diffusion of the pair of substitutional Si and a vacancy on Cu sites along the (112)[1-10] symmetric tilt grain boundary in θ-CuAl2
functional: PBEsol
remark: not checked against measurements
segregation energy from the same defect in bulk CuAl2 (negative if bound): -0.47 eV